First-principles data

compound  symmetry  theory  remark  formation energy referenced to the P4/mcc phases of Zr4GaB and Zr4GaC [meV atom⁻¹]
Zr8Ga2BC  P422  LAK  doubtful: it includes the strain energy of another functional's geometry  4.773